crystal; system; theory; remark; stable charge with the Fermi level at the VBM of Si0.25Ge0.75 [e]; stable charge with the Fermi level at the CBM of Si0.25Ge0.75 [e]
a Ge dangling bond (backed by two Ge and one Si) with B in place of the Ge near the interface of SiO2 on relaxed Si0.25Ge0.75(001); 0.5 Å into the Si0.25Ge0.75 from interface 2; TASK; "one site in one model; shallow levels aren't counted"; 0.00; -1